DFT results

Within PBEsol, trigonal Cd$_{3}$SSe$_{2}$ (P3m1) is found to have an electron effective mass m* of 0.07 m₀. tetragonal BaIr$_{2}$BAs (I4mm) was studied in AM05, where its density of states within about 0.2 eV of the Fermi energy equals 0.285 states/eV per atom. cubic Zr$_{12}$In$_{2}$BiAs (Fm$\bar{3}$) was studied in r2SCAN (remark: doubtful: the average over energy may be far from the value at the Fermi level itself, and can even change the other way), where its density of states within about 0.4 eV of the Fermi energy equals 1.087 states/eV per atom. Within PBEsol, triclinic RbKAg$_{2}$Cl$_{6}$ (P$\bar{1}$) (at p = 2 GPa) is found to have a reflectance at 589 nm of 9.029 %, a n at 589 nm of 1.240, a k (589 nm) of 0.659, a n at 193 nm of 2.144 and a k (193 nm) of 0.523. Within r2SCAN, CoIn4 (Im-3m) is found to have a volume per atom of 23.0 Å³ per atom. ZrTa3Si2C6 (P3m1) was studied in r2SCAN, where its density of states within about 0.4 eV of the Fermi energy equals 0.242 states/eV per atom. monoclinic InSb$_{3}$S$_{2}$Se$_{2}$Te$_{2}$ (Cm) (in the BiSb$_{3}$S$_{2}$Se$_{2}$Te$_{2}$ lattice) was studied in r2SCAN+D3(BJ), where its mean nearest-neighbour distance equals 2.722 angstrom and its ⟨d⟩ from the In site to its 6 NNs equals 2.790 angstrom. Within PBEsol+DMFT, orthorhombic MoIr$_{2}$Co (Cmcm) ((001) plane strained biaxially by +0.75%) is found to have a largest screened d-shell local moment in the paramagnetic phase of 0.313 μB, a largest instantaneous d-shell magnetic moment of 1.760 μB and a ratio of the quasiparticle effective mass to the band mass of 1.259.